| Compound | Space group | Theory | Remark | ΔH_mix relative to Bi2Sb2S3Se3 (Cm) and Bi2Sb2S3Te3 (Cm) [meV/atom] |
|---|---|---|---|---|
| ordered BiSbS1.5Te0.25Se1.25 | Pm, No. 6 | HSE03 | doubtful: it includes the strain energy of another functional's geometry | 6.915 |